Calculated properties

1. RhAg<sub>6</sub> (I4/mmm, #139): HISS density of states N(E) averaged over approximately E<sub>F</sub> ± 0.2 eV 0.242 states/eV per atom, spin polarization around the Fermi energy -18.48 %, highest spin magnetic moment among all atomic sites 1.375 Bohr magnetons
2. LuBiO<sub>3</sub> (R3c, #161): TASK calculated bandgap 4.55 eV